Within r2SCAN+rVV10, La₂N (R-3m) is found to have a resistivity times mean free path along worst axis of 66.9 ×10⁻¹⁶ Ω m² and a spin polarisation of current of 5 %.
C₁₀H₁₃BiCl₂O₂ (P-1) was studied in r2SCAN + SOC, where its valence spin splitting equals 0.00 meV, its valence spin splitting coefficient α equals 0.00 eV Å, its conduction spin splitting equals 0.00 meV and its conduction spin splitting coefficient α equals 0.00 eV Å.
Within r2SCAN, TiCuTlSe₃ (P2₁/m) is found to have a band centre from the valence band top (filled shells, Ti 3d) of -2.80 eV, an electrons per atom (filled shells, Se 4p) of 4.6 and a band centre from the valence band top (filled shells, Se 4p) of -3.17 eV.
Pt₂RuLa₅ (C2/m) was studied in r2SCAN, where its volume equals 32.5 Å³/atom.
Within r2SCAN, GaIr₆Cr₅ (Immm) is found to have a states at the Fermi level per eV per atom of its element (Cr 3d) of 0.92, a states at the Fermi level per eV per atom of its element (Ir 5d) of 0.69, a states at the Fermi level per eV per atom of its element (Ga 4s) of 0.095 and a states at the Fermi level per eV per atom of its element (Ga 4p) of 0.23.
Within r2SCAN, IrRh₅Zr₄ (C2/m) is found to have an elastic constant (C11) of 283 GPa, an elastic constant (C12) of 151 GPa, an elastic constant (C13) of 140 GPa, an elastic constant (C22) of 274 GPa, an elastic constant (C23) of 176 GPa and an elastic constant (C33) of 296 GPa.
Within r2SCAN+rVV10, C₂₄H₄₀N₂Si₂ (P-1) is found to have an electron effective mass of 8.60 m_e.
Within r2SCAN+rVV10, C₁₅H₁₇FeI₂N₂O₃ (P-1) is found to have a magnetic moment of 0.00 μB/atom.
La4As3Te (Pmmm) was studied in r2SCAN+rVV10, where its formation energy equals -1.86 eV/atom.
Within r2SCAN, Ru₂Ba₅O₁₀ (P6₃/mmc) is found to have a distance to the next valence band of its spin of 0.00 eV.
Within r2SCAN, Sr2PdRhN2 (Pmmm) is found to have an elastic constant (C44) of 35.9 GPa, an elastic constant (C55) of 31.1 GPa and an elastic constant (C66) of 25.3 GPa.
Within r2SCAN+rVV10, Ag₂YLaSb₄ (P4mm) is found to have a unscreened plasma energy of free electrons of 4.35 eV, a least unscreened plasma energy over polarisations of 1.41 eV, a lowest plasmon of 14.06 eV, a sunlight absorbed by an opaque piece of 47 %, a daylight through a 10 nm film of 28 % and a width of hyperbolic range of 0.62 eV.